DFT results

formula & case & method & remark & O K-edge absorption onset at a cross section of 0.25 Mb [eV] & O K-edge absorption centroid position in the 528–548 eV window [eV] & location of the 1st of 2 maxima in the O K-edge absorption cross-section [eV] & energy position of oxygen K-edge XANES peak 2 of 2 [eV] \\
\hline
reduced-density amorphous InGaZnO$_{4}$ (ρ = 5.53 g cm⁻³) & O atom (neighbours Ga at 1.80 Å (which has 4 O), Zn at 1.95 Å (4 O), In at 2.08 Å (3 O); 1.72 Å from the defect) at an O vacancy (charge 0; the missing O was bonded to 3 In and 1 Ga; nearest metals In at 2.2 Å, Ga at 2.2 Å, In at 2.4 Å, In at 2.8 Å and In at 3.0 Å), 1 eV broadening, energy scale calibrated to ZnO's measured peak & r2SCAN with half a core hole & such values missed their lab check; a learned potential made the glass & 531.75 & 538.93 & 536.2 & 543.0 \\